Simulation summary

r2SCAN+SOC gives a neutral Sr vacancy in SrCa3Ag4 [Pmm2] (32-atom cell, from the pure elements) (remark: doubtful: it includes the strain energy of another functional's geometry) a formation energy of 2.0 eV.